Calculated properties

According to LDA, a (100)-oriented surface of Y<sub>2</sub>IrNi intermetallic (P2<sub>1</sub>/m) (5.2 Å film) has a work function φ of 2.39 eV.
According to PET-MAD-S 1.6 (machine-learned potential), SrCa<sub>4</sub>Mg intermetallic (P4/mmm) has a Voigt–Reuss–Hill shear modulus of 10.98 GPa, a VRH-averaged elastic modulus E of 27.15 GPa, an elastic stiffness c11 of 31.29 GPa, an elastic stiffness c12 of 4.79 GPa, an elastic stiffness c13 of 14.74 GPa and an elastic stiffness c33 of 23.72 GPa.